Calculated properties

An O atom (of a hydroxyl; neighbours Zn at 1.99 Å (which has 4 O), In at 2.18 Å (6 O), Zn at 2.31 Å (5 O); H at 0.978 Å; 0.98 Å from the defect) at interstitial H (charge +1; as a hydroxyl; nearest metals Zn at 2.3 Å, In at 2.5 Å, Zn at 2.6 Å, Ga at 2.6 Å and Zn at 2.8 Å) in amorphous InGaZnO4 (a-InGaZnO4) (convolved with a 1 eV broadening function, energies calibrated on the observed peak of ZnO) was studied in r²SCAN with a full core hole (remark: not checked against measurements; a learned potential made the glass), where its O K-edge absorption cross section at the 1st of 3 peaks equals 1.16 Mb, its O K-edge XANES peak height (absolute cross section, 2nd of 3 peaks) equals 1.01 Mb and its O K-edge absorption cross section at the 3rd of 3 peaks equals 0.48 Mb.